Task: estimate the PET-OMat-S (machine-learned potential) result for a (11-20)-oriented surface of CuMnSe2 in R-3m (thickness t = 5.6 Å).
Answer: surface energy σ 0.5 J/m^2